Computed values

crystal & symmetry & method & result \\
\hline
YSbBr$_{6}$ & R3 & HSE06 with spin-orbit coupling & difference between the direct and fundamental band gaps (HSE06+SOC) 0.05 eV; SOC-induced band gap narrowing (HSE06) 0.30 eV \\
CuI$_{7}$ & Cm & r²SCAN+rVV10 & V/N 37.9 Å³ per atom \\
Sn$_{2}$CoZr$_{6}$ & P$\bar{6}$2m & r2SCAN & electrical resistivity due to phonon scattering at 300 K in the direction of highest conductivity, calculated with r²SCAN 29.30 micro-ohm cm \\
SbSI & Pnma & a calculation of effective masses (r²SCAN on HSE06+D3's structure, without spin-orbit coupling) & lowest hole effective mass in any crystal direction 0.52 m_e; highest hole effective mass in any crystal direction 1.30 m_e; splitting between the top two valence bands at the VBM 0.30 eV; minimum energy separation to the next conduction band for states near the CBM 0.00 eV; minimum splitting between the top two valence bands near the VBM 0.00 eV \\
BiBaK$_{2}$H & P4/mmm & HSE06 & calculated minimum direct energy gap 1.16 eV \\
half-Heusler CoHfSb & - & r2SCAN & V/N 18.2 Å³ per atom \\
cesium cadmium fluoride & P6$_3$/mmc & r²SCAN, of the electrons alone, at long wavelengths & optical index n 1.500; birefringence 0.045 \\
CdSrAsF & P4/nmm & r²SCAN+rVV10 & V/N 20.8 Å³ per atom \\
Pd$_{2}$BaP$_{4}$ & I4/mmm & r2SCAN & solar absorptivity of a planar surface 57 %; plasmonic figure of merit −ε′/ε″ at 532 nm 0.00; reflectance at 532 nm 37 %; visible light transmittance of a film 10 nm thick 40 % \\
Al$_{3}$CuMg$_{3}$Si$_{2}$ & P$\bar{6}$2m & PBEsol & phonon-limited resistivity along the most conductive direction at 300 K 13.53 micro-ohm cm; ratio of the resistivity along the least conductive direction to that along the most conductive 1.31; phonon-limited electrical resistivity at 77 K from the Ziman formula 1.74 micro-ohm cm; temperature coefficient of the phonon-limited resistivity at 300 K 0.39 % per K; τ$_{Drude}$(300 K) 12.3 fs; PBEsol plasma energy 4.97 eV \\
Hg3RhSe2F5 & Cm & r2SCAN & magnetic moment 0.00 μB per atom \\
Co$_{4}$SrLiSi$_{4}$ & P4/mmm & r2SCAN & calculated bandgap energy 0.00 eV \\